PBEsol ΔSCF on HSE06 geometries gives a Si atom (bonded to 3 O at 1.69 to 1.75 Å and 1 Hf at 2.69 Å; 1.4 Å from the defect's centre; 0.6 Å into the amorphous SiO2 from the interface) at an O vacancy (charge -1; spin moment 1 μB; 0.6 Å into the amorphous SiO2 from the interface) in a stack of HfO2 (monoclinic, (001) orientation) on SiO2 (amorphous) (remark: atoms' shifts narrowly missed their lab check; one small model of the interface; the frozen core made Si's shifts 12% too large in test molecules) an initial-state part of the Si 2p shift (relative to the mean line inside the amorphous SiO2 without the defect) of -1.41 eV and a final-state (screening) part of the Si 2p shift (relative to the mean line inside the amorphous SiO2 without the defect) of -1.19 eV.